Computed values

r2SCAN+rVV10 gives h-BN-like ZnO with 8.33% Cd substitution on the cation sublattice, layers constrained to be planar (epitaxially strained to the (0001) plane of the wurtzite phase at +3% biaxial strain, single Zn44Cd4O48 SQS) an effective coordination number (ECN) of Zn of 3.7, a d_mean(Zn), bond length of 1.958 Å, an effective coordination number (ECN) of Cd of 4.4, a d_mean(Cd), bond length of 2.176 Å, an effective coordination number (ECN) of O of 3.7 and a d_mean(O), bond length of 1.969 Å.